PBE hop and exchange barriers with kinetic Monte Carlo predicts that gold deposited on the (100) surface of palladium at 342 K and 0.05 monolayers per second has an atoms swapped into the seed of 0.0 %.